DFT results

Si dangling bond (backed by two O and one Si) with added H near the interface of SiO2 on Si(001) (model 2), in the amorphous SiO₂, 0.9 Å away from interface 1 by HSE06 (remark: one site in one model; shallow levels aren't counted; a lower structure may be missing) => stable charge state throughout the Si band gap 0.00 e